DFT-HSE06 run on BaSr2NiS2O2 in P1 finished: net magnetic moment = 0.25 μB/atom